{"formula": "Ca-Ag-Ga compound Ca6AgGa5", "sg": "Cmmm", "case": "(010) face, film 7.7 angstroms in thickness", "xc": "DFT-r2SCAN", "work function [eV]": 3.49}